First-principles data

## NbFeSn(001) surface (Pnma, no. 62)
DFT-r2SCAN results
workfunction: 4.4 eV